Calculated properties

| compound | system | functional | remark | result |
|---|---|---|---|---|
| hydroxylated (-111) surface of monoclinic HfO2 with 2.3 terminal and 2.3 bridging OH groups per nm² | surface O atom (bonded to 3 Hf, and to W of the adsorbate; 1.4 Å below the adsorbate-free surface's top heavy atom) beside the adsorbed product of the step O-W(NtBu)2(NMe2)* + H2O → O-W(NtBu)2(OH)* + HNMe2 (earlier: W(NtBu)2(NMe2)2 binds at O-H and loses NMe2 as HNMe2), 0.76 nm⁻² coverage | r2SCAN on r2SCAN+rVV10 geometries | the product may have lower forms | Bader charge of O (ground state) -1.34 e; Bader charge of O (with the core hole, counting its charge) -0.83 e |
| (101) face of alpha-cristobalite SiO2 carrying 4.9 hydroxyls per square nanometre as single silanols | O atom (in C6H16O4V; bonded to C and V; accepting an H bond from O; one of 2 alike) of the adsorbed product of the step O-VO(OiPr)2* + H2O → O-V(OH)2(OiPr)2* (earlier: VO(OiPr)3 binds at O-H and loses OiPr as iPrOH), 0.61 nm⁻² coverage | r2SCAN on r2SCAN+rVV10 geometries | the product may have lower forms | Bader charge of O (ground state) -1.03 e; Bader charge of O (with the core hole, counting its charge) -0.67 e; adsorbate's gain of Bader electrons with the core hole (which overstates the charge transfer) 0.19; range of the initial-state O 1s shifts over the like atoms (highest less lowest) 0.11 eV |